First-principles data

Calculations on gaseous W(OH)2⁻ (quartet, anion of: dihydroxotungsten) with ωB97X-D3(BJ) yield a Hirshfeld atomic charge of W of -0.32 e, a Hirshfeld (stockholder) charge on each hydroxo group of -0.34 e, a Hirshfeld atomic spin population of tungsten of 2.88 and an integrated spin density per hydroxyl ligand (Hirshfeld partitioning) of 0.06.

Calculations on gaseous WBr5 (name: tungsten pentabromide) with ωB97X-D3(BJ) yield a Hirshfeld atomic charge of W of 0.39 e, an algebraically smallest Hirshfeld charge of an individual bromine atom of -0.14 e, a most positive stockholder (Hirshfeld) charge of any Br atom of 0.01 e, a Hirshfeld atomic spin population of tungsten of 0.78, a minimum Br atomic spin population (Hirshfeld) of -0.01 and a highest bromine atomic spin population (Hirshfeld) of 0.07.

With ωB97X-D3(BJ), we obtain for gaseous W(CO)4(OH2) (name: aquatetracarbonyltungsten) a Hirshfeld atomic charge of W of 0.13 e, a lowest Hirshfeld charge on any carbonyl ligand of -0.14 e, a highest sum of the C and O Hirshfeld charges within one carbonyl ligand of -0.08 e and a Hirshfeld charge on the aqua ligand of 0.30 e.

With ωB97X-D3(BJ), we obtain for gaseous WO(OH) (name: hydroxooxotungsten) a Hirshfeld atomic charge of W of 0.53 e, a q_Hirshfeld(terminal O on central W) of -0.38 e, an OH group charge (Hirshfeld) of -0.16 e, a Hirshfeld atomic spin population of tungsten of 2.95, a spin population (Hirshfeld) of the terminal oxygen attached to the central tungsten of 0.00 and a sum of Hirshfeld spin populations on O and H of the hydroxo ligand of 0.05.

With ωB97X-D3(BJ), we obtain for gaseous WOCl4(PMe3) (name: tetrachlorooxo(trimethylphosphine)tungsten) a Hirshfeld atomic charge of W of 0.55 e, a Hirshfeld atomic charge of O of -0.26 e, an algebraically smallest Hirshfeld charge of an individual chlorine atom of -0.28 e, a most positive stockholder (Hirshfeld) charge of any Cl atom of -0.11 e and a Hirshfeld charge on the trimethylphosphine ligand of 0.37 e.

Calculations on gaseous W(OMe)4 (name: tetramethoxotungsten) with ωB97X-D3(BJ) yield a Hirshfeld atomic charge of W of 0.49 e, a lowest net charge (Hirshfeld) on an individual methoxido ligand of -0.14 e and a maximum methoxo ligand charge (Hirshfeld) of -0.11 e.

Calculations on gaseous W(C6H6)⁻ (doublet, anion of: (benzene)tungsten) with ωB97X-D3(BJ) (remark: a ground state's spin is unsure) yield a Hirshfeld atomic charge of W of -0.21 e, a Hirshfeld charge on the benzene ligand of -0.79 e, a Hirshfeld atomic spin population of tungsten of 0.91 and a Hirshfeld spin population on the benzene ligand of 0.09.

With ωB97X-D3(BJ), we obtain for gaseous W(NtBu)⁻ (quartet, anion of: (tert-butylimido)tungsten) a Hirshfeld atomic charge of W of -0.51 e, a tert-butylimide ligand charge (Hirshfeld) of -0.49 e, a Hirshfeld atomic spin population of tungsten of 2.99 and a Hirshfeld spin population of the tert-butylimido group of 0.01.

With ωB97X-D3(BJ), we obtain for gaseous WI⁺ (quintet, cation of: tungsten monoiodide) a Hirshfeld atomic charge of W of 0.76 e, a Hirshfeld atomic charge of I of 0.23 e, a Hirshfeld atomic spin population of tungsten of 3.98 and a Hirshfeld atomic spin population of iodine of 0.02.

With ωB97X-D3(BJ), we obtain for gaseous WO2Br⁺ (singlet, cation of: bromodioxotungsten) a Hirshfeld atomic charge of W of 1.19 e, a Hirshfeld charge on each O atom of -0.18 e and a Hirshfeld atomic charge of Br of 0.16 e.

With ωB97X-D3(BJ), we obtain for gaseous WCl(OH)⁺ (quartet, cation of: chloro(hydroxo)tungsten) a Hirshfeld atomic charge of W of 0.89 e, a Hirshfeld atomic charge of Cl of 0.05 e, an OH group charge (Hirshfeld) of 0.06 e, a Hirshfeld atomic spin population of tungsten of 2.97, a Hirshfeld atomic spin population of chlorine of 0.02 and a sum of Hirshfeld spin populations on O and H of the hydroxo ligand of 0.01.

Calculations on gaseous W(NO) (name: nitrosyltungsten) with ωB97X-D3(BJ) (remark: a ground state's spin is unsure) yield a Hirshfeld atomic charge of W of 0.33 e, a Hirshfeld charge on the nitrosyl ligand of -0.33 e, a Hirshfeld atomic spin population of tungsten of 3.70 and a Hirshfeld spin population on the nitrosyl ligand of -0.70.

Calculations on gaseous WF5(OtBu) (name: (tert-butoxo)pentafluorotungsten) with ωB97X-D3(BJ) yield a Hirshfeld atomic charge of W of 0.92 e, a Hirshfeld charge on each F atom of -0.20 e and a net Hirshfeld charge on the OtBu ligand of 0.08 e.

Calculations on gaseous WH (name: tungsten monohydride) with ωB97X-D3(BJ) yield a Hirshfeld atomic charge of W of 0.13 e, a Hirshfeld atomic charge of H of -0.13 e, a Hirshfeld atomic spin population of tungsten of 4.95 and a Hirshfeld atomic spin population of hydrogen of 0.05.

With ωB97X-D3(BJ), we obtain for gaseous W(CO)4(PF3)⁻ (doublet, anion of: tetracarbonyl(trifluorophosphine)tungsten) a Hirshfeld atomic charge of W of -0.12 e, a Hirshfeld group charge per coordinated carbonyl of -0.17 e, a Hirshfeld partial charge on PF₃ of -0.20 e, a Hirshfeld atomic spin population of tungsten of 0.39, a sum of the C and O Hirshfeld spin populations in each carbonyl ligand of 0.16 and a Hirshfeld spin population on the trifluorophosphine ligand of -0.03.